Computed values

| Compound | Space group | Functional | Bulk elastic modulus [GPa] |
|---|---|---|---|
| Cr3Co | Pm-3n | PBEsol | 276 |
| CdZn7Te8 | R3m | MACE-MPA-0 (machine-learned potential) | 44 |